First-principles data

PBEsol gives BaSr2Mg (space group P4/mmm) a formation energy of -0.01 eV per atom.
PBEsol predicts that MgSeO (space group #198) has a bulk modulus of 85 GPa.
r2SCAN gives Y2ScInN4 (space group #65) (-1% [010] uniaxial strain) a lattice constant a of 6.722 Å, a lattice constant b of 9.434 Å, a lattice constant c of 3.381 Å, a density of 6.098 g/cm³, a mean distance to the nearest neighbour of 2.330 Å and a shortest distance from In to its first shell of neighbours of 2.423 Å.
MACE-MPA-0 (machine-learned potential) predicts that SrPbZnO2ICl (space group #8) has a lowest optical phonon at the zone centre (negative if imaginary) of 39.70 cm⁻¹.
PBEsol+D3(BJ) gives GaAl3AsSb3 (space group #156) (-1.2% [0001] uniaxial strain) a volume of 26.5 Å³ per atom.
HISS gives Mg4Mn4Si3Ge (space group #107) (remark: not the ground state) a magnetic moment of 1.44 μB per atom.
WC gives Cd2Zn2Se3Te (space group Pm) (+6.75% shear strain between [001] and [010]) a computed band gap of 0.46 eV.
r2SCAN gives Sc2Pd2ZnAu (space group Amm2) a computed band gap of 0.00 eV.
PET-OMAD-S (machine-learned potential) predicts that Ti2NbAl5 (space group #47) has a bulk modulus of 113 GPa.
PBEsol gives RbBrF2 (space group #166) a static dielectric constant of 5.3.
PET-OMat-S (machine-learned potential) predicts that TaPd (space group #129) has a formation energy of -0.38 eV per atom.
PET-MAD-S 1.6+D3(BJ) (machine-learned potential) predicts that Cu3TaSSe3 (space group #160) has a mean lattice thermal conductivity at 300 K of 5.453 W/(m K), a lattice thermal conductivity across the c axis at 300 K of 5.378 W/(m K), a lattice thermal conductivity along the c axis at 300 K of 5.603 W/(m K) and a mean lattice thermal conductivity at 300 K with a single isotope of each element of 5.502 W/(m K).
HSE06 gives AgCuAl6 (space group #225) (remark: without LO-TO splitting) a highest zone-center phonon of 343 cm⁻¹.
PBEsol predicts that LaNiGa3 (space group #107) has a formation energy of -0.65 eV per atom.
HISS gives CsCl-type TiIr a density of states within about 0.2 eV of the Fermi level of 1.450 states/eV per atom and an energy relative to the Cmmm structure of 268.7 meV/atom.
rVV10 predicts that TaMoS3Te (space group #156) (-2% (0001) biaxial strain) has a mean in-plane stress, positive in tension of -1.108 GPa.
PBEsol predicts that InSnSb (space group #216) has a highest zone-centre vibration of the computed cell of 109.6 cm⁻¹.
r2SCAN predicts that SrCaAu2Zn (space group #44) (-1% [001] uniaxial strain) has a density of states within about 0.2 eV of the Fermi level of 0.415 states/eV per atom, an energy relative to the unstrained cell of 0.475 meV/atom and a uniaxial stress, positive in tension of -0.597 GPa.
HISS predicts that Sn2Ge2Te5Se3 (space group #1) (remark: doubtful: it relaxed to a cell whose proportions differ from the given one's by over 8%) has a hole mass (harmonic mean over directions) of 0.372 m_e and an energy of mixing from SnGeSe4 and SnGeTe4 in the P-42c structure of 6.493 meV/atom.
TASK predicts that RbYSeTe (space group R3m) has a hole mass (harmonic mean over directions) of 0.505 m_e.
optB86b-vdW gives In5P4Sb (space group Imm2) a computed band gap of 0.00 eV.
HSE06 gives InB3N2Sb2 (space group #115) a formation energy of 0.61 eV per atom.
r2SCAN predicts that Mg2ScPd3 (space group P4/mmm) (+1.5% uniaxial strain along [110]) has a density of states within about 0.2 eV of the Fermi level of 0.446 states/eV per atom, an energy relative to the unstrained cell of 1.662 meV/atom and a uniaxial stress, positive in tension of 1.790 GPa.
r2SCAN predicts that Pd3Ga2B (space group Pmm2) has a formation energy of -0.31 eV per atom.
GAM gives B11 TiAg (remark: doubtful) a mean Fermi velocity of 3.470 10⁵ m/s.
PBEsol predicts that Zr4InB2S (space group #187) (remark: without LO-TO splitting) has a highest zone-center phonon of 552 cm⁻¹.
rVV10 predicts that MgSbO2F (space group P21/m) (-2% uniaxial strain along [001]) has a volume of 13.9 Å³ per atom.
PBEsol predicts that In7P2As3Sb2 (space group #160) has a shear modulus (Hill average) of 24.32 GPa, a Young's modulus (Hill average) of 63.31 GPa, an elastic constant C11 of 89.37 GPa, an elastic constant C12 of 37.76 GPa, an elastic constant C13 of 31.26 GPa and an elastic constant C33 of 99.80 GPa.
r2SCAN predicts that Sr2HgO3 (space group #166) (remark: doubtful: two programs disagree under PBEsol) has an electron effective mass of 0.71 electron masses.
r2SCAN predicts that BiSeO (space group #139) has an elastic constant C11 of 135.2 GPa, an elastic constant C12 of 75.82 GPa, an elastic constant C13 of 41.73 GPa, an elastic constant C33 of 120.1 GPa and an elastic constant C44 of -1.89 GPa.
PET-OMat-S+D3(BJ) (machine-learned potential) predicts that BaWSe4 (space group #141) (-1% (001) biaxial strain) has a volume of 34.8 Å³ per atom.
MACE-MPA-0 (machine-learned potential) predicts that InGa3PSb3 (space group #8) (remark: without LO-TO splitting) has a highest zone-center phonon of 224 cm⁻¹.